Simulation summary

Zn2HgTe3 [P1, triclinic] (-1.2% uniaxial strain along [001]) was studied in DFT-PBEsol, where its mean atomic volume equals 26.7 Å3/atom.